When PtHgPb4 (I422, no. 97) is calculated with r2SCAN, the theoretical band-gap energy is 0.0 eV.